Formula & Space group & Case & Functional & Remark & Result \\
\hline
Pt₃CoSi₄ & #11 & +3% isotropic strain within the (010) plane & DFT-PBE & - & density of states within about 0.4 eV of the Fermi level 0.279 states/eV per atom \\
La2RuAlO6 & R-3 & - & SevenNet-l3i5 (machine-learned potential) & - & lowest optical phonon at the zone centre (negative if imaginary) 54.56 cm⁻¹ \\
SnTiTe4 & P-3m1 & at 1.5 GPa & rev-vdW-DF2 & - & volume 28.3 Å³ per atom \\
TaMoN2 & P-3m1 & - & DFT (LDA) & doubtful: it includes the strain energy of another functional's geometry & energy of formation -1.31 eV per atom \\
ordered Sr₀.₅Ca₀.₅RuO₃ & #44 & +1% [100] uniaxial strain & WC & - & density of states within about 0.2 eV of the Fermi level 0.521 states/eV per atom; spin polarisation near the Fermi level -27.95 %; largest spin moment on one atom 1.216 μB \\
ZnSnO2 & P4mm & - & r²SCAN+D3(BJ) & - & theoretical smallest direct gap 2.050 eV \\
ordered ZnSe₀.₄Te₀.₆ & #119 & - & mBJ & - & mean electron mass 0.18 electron masses \\
EuPdCdZn & #216 & - & MACE-MPA-0 (machine-learned potential) & - & lowest optical phonon at the zone centre (negative if imaginary) 55.12 cm⁻¹ \\
1T-HfSe2 & P-3m1 & - & PBE+D3(BJ) & - & bulk modulus 37 GPa \\
Na2SnWO6 & R-3 & - & PET-OMAD-S (machine-learned potential) & - & lowest optical phonon at the zone centre (negative if imaginary) 60.02 cm⁻¹ \\
WTi4C5 & R-3m & - & DFT-PBEsol & - & density of states within about 0.2 eV of the Fermi level 0.245 states/eV per atom \\
YSc₂AlN₄ & #139 & - & SevenNet-l3i5 (machine-learned potential) & - & volume 11.8 Å³ per atom \\
ordered Cd₀.₅Zn₀.₅WO₄ & #3 & - & DFT-PBE & - & mean electron mass 1.65 electron masses \\
CaZn₃S₄ & #156 & - & DFT (LDA) & - & mean electron mass 0.19 electron masses \\
GeSSe & - & freestanding sheet, biaxially strained in plane by +4% & DFT-HSE06 & - & theoretical band gap 1.02 eV \\
ordered InSb₀.₂₅As₀.₇₅ & #215 & - & DFT-PBE & - & volume 31.0 Å³ per atom \\